Calculated properties

According to optB86b-vdW, cobalt metal (Fm-3m, #225) has a bulk modulus of 225 GPa. Experimentally, it has a bulk modulus of 187 GPa (fcc).

At the DFT-r2SCAN level, PbHgTe2 (R-3m) shows a volume of 31.4 Å³/atom.

At the DFT-PBE level, indium metal (Fm-3m, #225) shows an elastic constant C44 of 8.24 GPa.

At the PET-OMat-S (machine-learned potential) level, Sc2Ag5Al (R-3m) shows a bulk modulus of 89 GPa.

At the vdW-DF-cx level, Pb₂Mo₃C₃Sn₂ (P3m1, #156) shows a formation energy of 0.48 eV/atom.

At the DFT-PBEsol level, FePt₆Si (P4/mmm, #123) shows a volume of 14.3 Å³/atom.

At the PBEsol+D3(BJ) level, Ga₄PAs₂Sb (Amm2, #38) shows a volume of 23.3 Å³/atom.

At the WC level, LiH₂OCl (Cmcm, #63) shows a mean electron effective mass of 0.46 m_e.

According to DFT-PBEsol, SnSiC2 (P63mc) (+4.5% shear strain between [1-100] and [0001]) has a calculated smallest direct gap of 2.097 eV.

According to DFT-PBEsol, ordered Sn₀.₅Si₀.₅O₂ (Cmmm, #65) ((010) in-plane biaxial strain of -0.75%) has a lattice constant a of 6.228 Å, a lattice constant b of 6.448 Å, a lattice constant c of 2.934 Å, a density of 5.941 g/cm³, a mean distance to the nearest neighbour of 1.827 Å and a shortest distance from Sn to its first shell of neighbours of 2.005 Å.

At the SevenNet-l3i5 (machine-learned potential) level, AuGaAl (F-43m, #216) shows a longitudinal speed of sound in a polycrystal of 3.379 km/s, a transverse speed of sound in a polycrystal of 1.073 km/s and an elastic Debye temperature of 135.9 K.

At the DFT-PBEsol level, ordered Ge₀.₂₅Si₀.₇₅ (R3m, #160) ((0001) in-plane biaxial strain of +1.5%) shows a volume of 21.6 Å³/atom.

According to DFT-PBEsol, VFeCoGe (F-43m, #216) has a density of states within about 0.2 eV of the Fermi level of 0.532 states/eV per atom, a mean Fermi velocity of 1.872 10⁵ m/s, a spin polarisation near the Fermi level of 77.71 % and a largest spin moment on one atom of 1.101 μB.

At the DFT-PBEsol level, Ru₄Rh₂CoIrAl₈ (Cmmm, #65) shows a volume of 13.0 Å³/atom.

At the PET-OMat-S (machine-learned potential) level, orthorhombic perovskite calcium hafnium oxide ((100) in-plane biaxial strain of +1.5%) shows a volume of 13.2 Å³/atom.

At the DFT (LDA) level, IrHf₂NbO₈ (Cmm2, #35) (uniaxial strain ε = +2.4% along [100]) shows a calculated smallest direct gap of 0.581 eV.

According to PET-OMAD-S+D3(BJ) (machine-learned potential), Sn2S3Se (P2/m) has a formation energy of -0.53 eV/atom.

At the DFT-PBE level, In₂Al₂SbPAs₂ (P1, #1) (56% unlike-species pairs, P1 ordering) shows an energy relative to the Pm order of 2.205 meV/atom.

According to MACE-MPA-0 (machine-learned potential), Pb2RuNbO6 (P4/mcc) has a formation energy of -1.65 eV/atom.

At the PET-MAD-S 1.6 (machine-learned potential) level, Sr₂HfTiO₆ (P4/mmm, #123) (uniaxial strain ε = +0.5% along [110]) shows a volume of 13.0 Å³/atom.

According to DFT-r2SCAN, TiTaCSi (R3m, #160) has a volume of 13.5 Å³/atom.

At the DFT-PBEsol level, Sc₅GaN₆ (C2/m, #12) (remark: doubtful: the gap is so narrow that the bands may be inverted) shows a mean electron effective mass of 0.26 m_e.

At the DFT-PBE level, HInO₂ (Pmn2₁, #31) ((001) in-plane biaxial strain of -2.4%) shows a lowest optical phonon at the zone centre (negative if imaginary) of 100.5 cm⁻¹, a mean electronic relative permittivity of 4.223 and a long-wavelength refractive index (mean over directions) of 2.055.

At the DFT-PBEsol level, Al₃N₂P (P3m1, #156) (at the lattice parameters of Ga₃N₂P) (remark: doubtful) shows a Drude plasma energy (mean over directions) of 2.111 eV, a Drude plasma energy (along c) of 1.762 eV and a resistivity times mean free path, ρλ (along c) of 87.74 10⁻¹⁶ Ω m².

According to revPBE, Mn₃FeSi₄ (R3, #146) has a density of states within about 0.2 eV of the Fermi level of 0.701 states/eV per atom, a spin polarisation near the Fermi level of -53.10 % and a largest spin moment on one atom of 0.859 μB.

According to DFT-PBEsol, ruthenium monosilicide (F-43m, #216) has a volume of 18.5 Å³/atom.

According to PW91, GaAlPSb (R3m, #160) has a formation energy of -0.32 eV/atom.

According to MACE-MPA-0 (machine-learned potential), La₂Ti₂O₅S (P4/mmm, #123) has a bulk modulus of 142 GPa.

At the PET-OMat-S (machine-learned potential) level, ordered GaP₀.₇₅As₀.₂₅ (Cm, #8) shows a bulk modulus of 72 GPa.

At the GFN1-xTB (tight binding) level, InGaAlP₃ (Cm, #8) (uniaxial strain ε = -0.5% along [010]) shows a volume of 23.0 Å³/atom.

At the DFT-PBEsol level, MnFePdNi₅ (Immm, #71) ((010) in-plane biaxial strain of +2.4%) shows a lattice constant a of 5.179 Å, a lattice constant b of 4.986 Å, a lattice constant c of 7.270 Å, a density of 9.034 g/cm³, a mean distance to the nearest neighbour of 2.493 Å and a shortest distance from Ni to its first shell of neighbours of 2.493 Å.

According to DFT (LDA), HgGaSn₂O₆ (R3, #146) ((0001) in-plane biaxial strain of +3%) has a density of states within about 0.2 eV of the Fermi level of 0.116 states/eV per atom.